Simulation summary

At the r²SCAN+rVV10 level, trigonal WMo2Se4S2 (P3m1) shows a convex hull distance ΔE_hull of 21 meV per atom, a cohesion energy of 4.94 eV per atom, a density of 6.85 g/cm³ and a spin-orbit-corrected formation energy per atom of -0.778 eV per atom. At the r²SCAN level, tetragonal Ba5Er8Zn4O21 (I4/m) shows a 1D u_rms(Ba) at 0 K of 0.036 angstrom, a 1D u_rms(Er) at 0 K of 0.029 angstrom, a 1D u_rms(Zn) at 0 K of 0.039 angstrom and a 1D u_rms(O) at 0 K of 0.057 angstrom.